H-terminated Si(100)-(2×1), one H per surface dimer atom, reaction Mo(MeCp)(CO)2(NO) → MoC8H7NO3* (in which the surface's Si-Si bond parts; Mo(MeCp)(CO)2(NO) = dicarbonyl(methylcyclopentadienyl)(nitrosyl)molybdenum), 1.18 nm² of surface per supercell by r2SCAN+rVV10 (remark: other bonds change too) => length of the new N-Si bond in the product (shorter of two) 1.81 Å, length of the new N-Si bond in the product (longer of two) 1.82 Å